Calculated properties

[DFT-r2SCAN] TaC [Fm-3m], interstitial argon (Arᵢ), alternative low-energy site, Ar kicks out a host C atom and occupies its site, coordinated by 6 Ta and 6 C, 0.40 Å from the nearest ideal C position, with host C displaced off-lattice: partial charge on argon from Bader analysis = -0.28 e, V_Bader(Ar) = 13.2 Å³
[DFT-r2SCAN] Ti2N [P42/mnm], Ar migration by the interstitial mechanism, at the highest saddle for diffusion along [001], Ar next to 8 Ti and 4 N: partial charge on argon from Bader analysis = -0.39 e, V_Bader(Ar) = 14.3 Å³